Relaxed structures from a DFT study of these cases:
- H2 adsorbed on AlN(0001), with NH2 on three in four of the top Al atoms and NH3 on the rest, carrying the product of N-H* + Ru(acac)3 → N-Ru(acac)2* + Hacac
- the reaction Ru(acac)2* + H2 → RuH(acac)* + Hacac on AlN(0001), with NH2 on three in four of the top Al atoms and NH3 on the rest, carrying the product of N-H* + Ru(acac)3 → N-Ru(acac)2* + Hacac

They can include metastable forms and reference structures, such as a clean host or a free molecule. Learned potentials proposed many of the starting structures, and made any amorphous part.

A slab (Al48C5H43N60O2Ru, net moment 1 μB), relaxed in r2SCAN+rVV10 with the first 57 atoms held:
159
Lattice="10.7517 0 0 -5.3759 9.3113 0 0 0 32.5" pbc="T T F"
H 1.787 0.009 6
H -0.886 1.552 6
H 1.786 3.095 6
H 7.163 3.113 6
H 4.49 4.656 6
H 1.787 6.216 6
H 7.163 6.199 6
H -0.885 7.759 6
H 1.787 9.303 6
N 7.169 0.002 7.022
N 4.48 1.552 7.023
N 9.854 1.552 7.022
N 1.793 3.106 7.022
N 7.169 3.103 7.022
N -0.896 4.656 7.023
N 4.478 4.656 7.022
N -3.583 6.209 7.023
N 1.793 6.206 7.022
N -0.897 7.76 7.023
N 4.48 7.759 7.023
N -3.583 9.31 7.023
Al 3.621 0.063 7.587
Al 0.896 1.552 7.617
Al 6.199 1.552 7.587
Al 3.62 3.04 7.587
Al -1.755 3.167 7.587
Al 0.823 4.656 7.587
Al 6.272 4.656 7.617
Al -1.755 6.144 7.587
Al 3.62 6.271 7.587
Al 0.896 7.76 7.617
Al 6.199 7.759 7.587
Al 3.621 9.248 7.587
N 3.584 0 9.482
N 8.96 0 9.482
N 0.896 1.552 9.482
N 6.272 1.552 9.482
N -1.792 3.104 9.482
N 3.584 3.104 9.482
N 0.896 4.656 9.482
N 6.272 4.656 9.482
N -1.792 6.208 9.482
N 3.584 6.208 9.482
N -4.48 7.759 9.482
N 0.896 7.759 9.482
Al 1.792 0 10.07
Al 7.168 0 10.07
Al -0.896 1.552 10.07
Al 4.48 1.552 10.07
Al 1.792 3.104 10.07
Al 7.168 3.104 10.07
Al -0.896 4.656 10.07
Al 4.48 4.656 10.07
Al -3.584 6.208 10.07
Al 1.792 6.208 10.07
Al -0.896 7.759 10.07
Al 4.48 7.759 10.07
N 1.792 0.009 11.947
N 1.787 3.101 11.95
N 1.792 6.211 11.945
N 7.165 6.2 11.947
N -0.892 7.762 11.944
N -0.894 1.548 11.954
N 4.48 1.555 11.958
N 7.167 3.106 11.953
N -0.895 4.651 11.956
N 4.482 4.656 11.952
N 4.48 7.76 11.957
N 1.792 9.31 11.956
Al -1.791 6.211 12.548
Al -4.469 7.762 12.549
Al 8.961 0 12.57
Al 0.894 1.555 12.587
Al 6.274 1.555 12.566
Al 3.575 3.11 12.566
Al 8.958 3.095 12.57
Al 0.903 4.66 12.564
Al 6.269 4.652 12.582
Al 3.579 6.204 12.568
Al 0.895 7.755 12.573
Al -1.792 9.309 12.561
N 3.587 0.001 14.441
N 3.566 3.11 14.448
N 0.898 4.668 14.442
N -1.785 6.213 14.421
N -4.456 7.762 14.419
N 0.893 7.757 14.443
N 0.889 1.555 14.466
N 6.273 1.554 14.456
N 8.962 3.092 14.456
N 6.268 4.648 14.463
N 3.581 6.208 14.45
N 3.584 9.297 14.468
Al 4.472 1.558 14.987
Al -0.897 4.662 14.965
Al -3.571 6.203 15.04
Al 4.507 7.744 14.979
Al 1.789 9.296 15.036
Al 1.8 0.006 15.069
Al 9.854 1.535 15.107
Al 1.768 3.114 15.085
Al 7.173 3.106 15.095
Al 4.474 4.654 15.083
Al 1.787 6.216 15.107
Al -0.895 7.763 15.073
N 1.856 0.116 16.927
N 9.847 1.401 16.938
N 4.332 1.685 16.926
N 1.576 3.15 16.934
N 7.272 3.168 16.944
N 4.499 4.538 16.937
N -0.933 4.656 16.903
N -3.61 6.256 16.903
N 1.747 6.269 16.942
N 4.765 7.599 16.889
N -0.949 7.783 16.914
N 1.624 9.219 16.92
H 5.739 7.139 17.045
H 0.624 9.016 17.02
H 4.303 2.711 17.146
H 0.957 0.496 17.228
H 3.44 1.213 17.183
H -0.109 4.105 17.209
H -1.81 4.212 17.21
H 7.167 5.315 17.288
H -0.897 5.609 17.27
H -2.769 6.714 17.251
H 4.146 6.915 17.344
H 7.162 0.799 17.383
H 1.715 2.25 17.377
H 7.94 2.549 17.388
H 2.168 3.796 17.44
H 3.688 4.931 17.408
H 5.294 4.958 17.401
H 4.744 8.494 17.378
H -3.426 8.556 17.434
H 9.186 0.932 17.542
H 5.081 1.271 17.467
H -0.386 2.064 17.496
H 6.446 3.245 17.521
H 1.314 5.515 17.464
H -0.174 7.443 17.475
H -1.509 8.418 17.461
Ru 2.374 7.679 18.145
H 1.091 7.618 19.032
O 3.225 6.242 19.331
O 3.246 9.163 19.285
H -0.014 1.338 20.066
H 4.909 4.535 20.238
C 4.006 6.464 20.313
C 4.06 8.973 20.252
C 10.06 0.91 20.81
C 4.421 7.724 20.772
H 9.285 1.654 21.003
C 4.52 5.225 20.991
H 3.692 4.716 21.491
H 5.117 7.729 21.6
H -0.13 0.722 21.723
H 5.295 5.441 21.723
